Calculated properties

gallium arsenide, O–Se complex (OAs–SeAs), charge +1, spin 1/2, about Cs symmetry, nucleus: As with 4 Ga at 2.45 to 2.46 Å, 6.22 Å from the atom with the most spin, mean of 2 alike
functional: HSE06
remark: this charge is never the stable one; the isotropic part lacks core polarization; in a test radical the isotropic part was over 25% off the all-electron value
A<sub>iso</sub>(⁷⁵As): 42.6 MHz
b(⁷⁵As) (anisotropic hf term, A∥ = a + 2b): 6.23 MHz